HSEsol run on LiAgSnTe2 (space group P4/nmm) finished: magnetic moment = 0.00 μB/atom
DFT-PBEsol run on Cr1 N1 Nb1 (space group P4/nmm, no. 129) finished: magnetic moment = 0.00 μB/atom